Mg4Ag2In5(100) surface (space group #10), a half layer of In termination above In and Mg by r2SCAN -> electron work function 4.19 eV